Simulation summary

Mn at the Σ11 (113)[1-10] symmetric tilt grain boundary in fcc Cu, substituting for Cu, 3.14 solute atoms per nm² by r²SCAN + Landauer transport (remark: this method missed its lab check on pure metals' clean boundaries; what a magnetic solute adds depends strongly on the functional; may not be converged) -> spin-up resistance-area product 0.143 fΩ m², spin-down channel area-specific resistance 0.580 fΩ m²
symmetric Σ5 [001] tilt grain boundary on the (310) plane of CsCl-type RuAl containing Ni in place of Al, 3.55 solute atoms per nm² by r²SCAN + Landauer transport (remark: this method missed its lab check on pure metals' clean boundaries; what a magnetic solute adds depends strongly on the functional; the functionals differ on the solute's moment; may not be converged) -> spin-up resistance-area product 5.19 fΩ m², spin-down channel area-specific resistance 4.98 fΩ m²